Computed values

FrK2Br3 in P-3m1
functional: r2SCAN+rVV10
m* of holes parallel to the (001) plane: 3.8 m₀
effective hole mass along the crystallographic c axis: 3.2 m₀

Fe3(BO3)2 in Pnnm
functional: r2SCAN+U
effective hole mass along the crystallographic c axis: 8.2 m₀
hole effective mass along [100]: 11 m₀

Cs2RbMgCl5 in Immm
functional: r2SCAN+rVV10
effective mass of holes in the b direction: 0.95 m₀
hole effective mass along [100]: 14 m₀
effective hole mass along the crystallographic c axis: 19 m₀

La4CuO7 in C2/m
functional: r2SCAN
effective mass of holes in the b direction: 0.26 m₀
hole band mass in a direction inclined at 3° to [100]: 4.7 m₀

LaPuH2I4 in P-6m2
functional: r2SCAN+rVV10
m* of holes parallel to the (001) plane: 25 m₀

Na2TiO3 in C2/c
functional: r2SCAN
hole mass m_h at 15 degrees from [10−1]: 1.4 m₀
hole mass m_h at 20 degrees from [101]: 4.4 m₀
effective mass of holes in the b direction: 5.1 m₀

Ag2CdF4 in Cmmm
functional: r2SCAN
effective hole mass along the crystallographic c axis: 1.1 m₀
hole effective mass along [100]: 1.2 m₀
effective mass of holes in the b direction: 22 m₀

RbAgSeO4 in P63
functional: r2SCAN
m* of holes parallel to the (001) plane: 2.7 m₀

SrAg(HF2)F4 in P-1
functional: r2SCAN
effective mass of holes in the b direction: 3.1 m₀
hole band mass in a direction inclined at 4° to [100]: 44 m₀

YIn(AsO4)2 in I-4m2
functional: r2SCAN
m* of holes parallel to the (001) plane: 2.8 m₀
effective hole mass along the crystallographic c axis: 5.4 m₀

Fr4ZrSe4 in I-42m
functional: r2SCAN+rVV10
m* of holes parallel to the (001) plane: 3.2 m₀
effective hole mass along the crystallographic c axis: 1.8 m₀

BaY2Se4 in Cmcm
functional: r2SCAN+rVV10
effective hole mass along the crystallographic c axis: 0.78 m₀
hole effective mass along [100]: 1.3 m₀
effective mass of holes in the b direction: 1.5 m₀

C8H20AuClN4O2 in C2/c
functional: r2SCAN+rVV10
hole mass m_h at 3 degrees from [101]: 4.5 m₀
effective mass of holes in the b direction: 15 m₀
hole mass m_h at 17 degrees from [10−1]: 20 m₀

Na2CeBiS4 in P2/m
functional: r2SCAN
effective mass of holes in the b direction: 19 m₀

La2Ti4O11 in C2/c
functional: r2SCAN
effective mass of holes in the b direction: 3.4 m₀
m* of holes at 7° from the c-axis: 4.0 m₀
hole eff. mass (7° from bc-plane normal): 9.5 m₀

BiIrF8 in P21/m
functional: r2SCAN+rVV10
hole band mass in a direction inclined at 5° to [100]: 5.2 m₀

Na3OsN3 in Cmcm
functional: r2SCAN
effective hole mass along the crystallographic c axis: 3.8 m₀
hole effective mass along [100]: 7.8 m₀
effective mass of holes in the b direction: 17 m₀

K3PbMn2Cl9 in P-3m1
functional: r2SCAN+U+rVV10
m* of holes parallel to the (001) plane: 1.8 m₀
effective hole mass along the crystallographic c axis: 7.6 m₀

BiNiPuO6 in P-31c
functional: r2SCAN+U
m* of holes parallel to the (001) plane: 3.1 m₀
effective hole mass along the crystallographic c axis: 1.5 m₀

ordered RbI0.8Br0.2 in I4/mmm
functional: r2SCAN+rVV10
m* of holes parallel to the (001) plane: 1.8 m₀
effective hole mass along the crystallographic c axis: 34 m₀

KHg2CoO4 in I222
functional: r2SCAN+U
hole effective mass along [100]: 0.64 m₀
effective mass of holes in the b direction: 1.8 m₀
effective hole mass along the crystallographic c axis: 4.7 m₀

RaGdCl5 in C2/c
functional: r2SCAN+rVV10
hole band mass in a direction inclined at 14° to [100]: 0.82 m₀
m* of holes at 14° from the normal to (001): 1.9 m₀
effective mass of holes in the b direction: 5.0 m₀

Tl2VBr6 in C2/m
functional: r2SCAN+U+rVV10
effective mass of holes in the b direction: 2.6 m₀
hole mass m_h at 12 degrees from [101]: 5.5 m₀
hole mass m_h at 12 degrees from [10−1]: 8.7 m₀

La2MgHfO6 in R-3
functional: r2SCAN
m* of holes parallel to the (001) plane: 2.9 m₀
effective hole mass along the crystallographic c axis: 0.79 m₀

NH4ZrF5·H2O in P21/c
functional: r2SCAN+rVV10
hole mass m_h at 22 degrees from [101]: 22 m₀
effective mass of holes in the b direction: 38 m₀

RbPtIrO6 in P312
functional: r2SCAN
m* of holes parallel to the (001) plane: 18 m₀
effective hole mass along the crystallographic c axis: 5.8 m₀

KIF2 in R-3m
functional: r2SCAN
m* of holes parallel to the (001) plane: 1.7 m₀
effective hole mass along the crystallographic c axis: 18 m₀

FeSc7Br12 in R-3
functional: r2SCAN+rVV10
m* of holes parallel to the (001) plane: 4.3 m₀
effective hole mass along the crystallographic c axis: 2.1 m₀

Na3BaEu2BiSb2 in Amm2
functional: r2SCAN+rVV10
hole effective mass along [100]: 20 m₀
effective hole mass along the crystallographic c axis: 47 m₀

Rb2PmYSe4 in P2/m
functional: r2SCAN+rVV10
hole effective mass along [100]: 0.53 m₀
effective mass of holes in the b direction: 0.53 m₀
effective mass of holes along c*: 3.2 m₀

AlOF in P41212
functional: r2SCAN
m* of holes parallel to the (001) plane: 1.9 m₀
effective hole mass along the crystallographic c axis: 7.4 m₀

Ba2Nb2O7 in Cmc21
functional: r2SCAN
hole effective mass along [100]: 1.2 m₀